First-principles data

DFT (r2SCAN) run on La3Pt2Si3 (Cmcm), (001) surface finished: surface energy γ = 1.05 J m⁻²
DFT (r2SCAN) run on orthorhombic TiPb15O17(010) surface (Pmm2) finished: surface energy γ = 0.49 J m⁻²
r2SCAN+rVV10 run on trigonal IrNb2Te6(2-1-12) surface (P-31m) (remark: perhaps lowered by a distortion) finished: surface energy γ = 0.24 J m⁻²
DFT (r2SCAN) run on monoclinic TaIrSr2O6(40-1) surface (C2/m) finished: surface energy γ = 1.58 J m⁻²